Simulation summary

HSE06 gives a sheet of WTe2 (under +1% of biaxial strain in its plane) an ionization potential (IP) of 5.00 eV.
PBE+D3(BJ) gives a (112̄0) slab of calcium cadmium phosphide CaCd₂P₂ (P3̄m1, trigonal) (thickness t = 6.5 Å) a surface formation energy of 1.06 J/m2.
r2SCAN predicts that a neutral vacant oxygen site (Va_O) (site 4 of 8) in HfZr₂GeO₈ (Pm, monoclinic) (pure-element reservoirs, 24-atom supercell) (remark: doubtful: it includes the strain energy of another functional's geometry) has a formation energy E_f of 3.65 eV.
r2SCAN+SOC predicts that a (100) slab of white tin (tin) (thickness t = 11.6 Å) has a mean density of states in a window of roughly ±0.2 eV centred on E_F of 0.495 states/eV per atom.
HSE06 predicts that gamma-stannous fluoride(001) surface (P4₁2₁2, tetragonal) (thickness t = 10.3 Å) (remark: doubtful: the step to a band edge, which was taken from another method's bands, may not hold here) has a calculated band gap E_g of 3.97 eV.
LDA gives WC-type niobium nitride(112̄0) surface (P6̄m2, hexagonal) (thickness t = 10.2 Å) a mean nearest-neighbour distance of 2.141 Å, a film thickness (nucleus to nucleus) of 8.570 Å and a shortest interatomic distance of 2.032 Å.
PBEsol predicts that a (001) slab of TiRu₂ intermetallic (I4₁/amd, tetragonal) (thickness t = 11.7 Å) has a surface formation energy of 2.70 J/m2.
PBE+D3 gives a freestanding sheet of ordered In₀.₅Ga₀.₅S₀.₅Se₀.₅ (P3m1, trigonal) (1L) a m_h* (harmonic average over directions) of 0.289 m₀.